cymene adsorbed on Ru(10-11) (cymene: p-cymene) was studied in rev-vdW-DF2, where its minimum bond length from adsorbed-species carbon to surface ruthenium equals 2.16 angstrom and its maximum C–C bond distance in the adsorbate equals 1.54 angstrom.